First-principles data

Calculations on a lone W adatom on an Ga-doped W(110) surface (1/4 of top-layer sites substituted) with transition-state theory on r²SCAN+rVV10 (remark: not checked against measurements; the added element's arrangement is assumed; the prefactor is assumed, and may be tenfold off) yield an adatom-surface atom exchange rate per path at 25 °C of 1.3e-18 s⁻¹, an adatom-surface atom exchange rate per path at 100 °C of 1.4e-12 s⁻¹, an adatom-surface atom exchange rate per path at 250 °C of 1.1e-05 s⁻¹ and an adatom-surface atom exchange rate per path at 400 °C of 0.075 s⁻¹.
Calculations on an isolated W adatom on a pseudomorphic Ag monolayer on Mo(110) with transition-state theory on PBEsol with r²SCAN+rVV10's prefactor (remark: not checked against measurements; the clean slab's structure differs between functionals; the added element's arrangement is assumed; the prefactor is assumed, and may be tenfold off) yield an adatom-surface atom exchange rate per path at 25 °C of 0.19 s⁻¹, an adatom-surface atom exchange rate per path at 100 °C of 76 s⁻¹, an adatom-surface atom exchange rate per path at 250 °C of 71000 s⁻¹ and an adatom-surface atom exchange rate per path at 400 °C of 3.1e+06 s⁻¹.